Computed values

Dy2Au3Ga5 [Cmc21], (132) surface
functional: r2SCAN
surface energy γ: 1.1 J m⁻²

Pr₃BiO₆ [R-3]
functional: HSE06
remark: 4f moments left out
total magnetic moment per atom: 0.0 μB per atom

Ni₇InAs₂ [I4/mmm]
functional: r2SCAN
computed band-gap energy: 0.0 eV

ZrMoO5 [C2/c], interstitial Zn
functional: the study of a defect (r2SCAN, against HSE06's band edges, with one trapped carrier's self-interaction removed)
formation energy of the defect with the Fermi level at mid-gap, under growth conditions that favour it: -0.72 eV
energy to form the interstitial from its elemental reservoir at a mid-gap Fermi level: -2.67 eV